r2SCAN meta-GGA run on HfSnS₃ (Pnma) finished: formation enthalpy = -1.29 eV atom⁻¹
r2SCAN meta-GGA run on Ta₄WC₄ (I4/m) finished: formation enthalpy = -0.58 eV atom⁻¹
r2SCAN+rVV10 run on NaYGaSbO6 (Pc) finished: formation enthalpy = -2.43 eV atom⁻¹
r2SCAN+rVV10 run on NiPtBi₂ (P-3m1) finished: formation enthalpy = -0.14 eV atom⁻¹